First-principles data

a-HfO2 with an OH site density of 6.7 sites/nm², reaction [C6H6N]* + HfCp(OMe)3 → OMe* + [C6H6N]Hf(C5H5)(OMe)2 (HfCp(OMe)3 = (cyclopentadienyl)trimethoxohafnium) at a full inhibitor layer of aniline (bound by aniline + OH* → C6H6N* + H2O; 4.2 per nm²), less one molecule per cell,, 1.19 nm² cell; rev-vdW-DF2//r2SCAN+rVV10 (remark: not checked against measurements; in the adsorbed product the ligand only bridges to the surface; one patch of a glass that a learned potential made); ΔE_rxn (separated reactants → adsorbed products) -0.33 eV
bare TiN(100) surface, reaction Mo(cht)(CO)3 → Mo(cht)(CO)2* + CO* (Mo(cht)(CO)3 = tricarbonyl(cycloheptatriene)molybdenum) at a full inhibitor layer of 3-hexyne (bound by hexyne → C6H9* + ½ H2; 2.8 per nm²), 1.78 nm² cell; rev-vdW-DF2//r2SCAN+rVV10 (remark: not checked against measurements); ΔE_rxn (separated reactants → adsorbed products) 1.26 eV
amorphous SiO2 with 4.1 OH per nm², reaction [C8H17O3P]H* + MoO2Cl2 → [C8H17O3P]MoO2Cl* + HCl at a full inhibitor layer of octylphosphonic acid (bound by OctPO3H2 + OH* → PC8H18O3* + H2O; 4.1 per nm²), 1.45 nm² cell, gas at 10 Pa; transition-state theory on ωB97M-V//r2SCAN+rVV10 (remark: not checked against measurements; a chelated product may be lower; an unconfirmed saddle; one patch of a glass that a learned potential made; the separated products may be too high; the slab has a lower form; with estimated vibrations); log10(r_net / s⁻¹) per site at 250 °C, competing reactions neglected -4.1; log10(r_net / s⁻¹) per site at 400 °C, competing reactions neglected -3.2; log10(r_net / s⁻¹) per site at 550 °C, competing reactions neglected -2.6
W(110) (clean surface), MoCl5 adsorbed on a full inhibitor layer of (dimethylamino)dimethyl(3,3,3-trifluoropropyl)silane (bound by SiMe2(C2H4CF3)(NMe2) → SiC6H13NF3* + CH3*; 1.3 per nm²), less one molecule per cell,, 1.48 nm² cell, gas at 10 Pa; transition-state theory on rev-vdW-DF2//r2SCAN+rVV10 (remark: not checked against measurements; with estimated vibrations); log10 θ_mol,eq (fractional, non-reactive) at 400 °C 0.0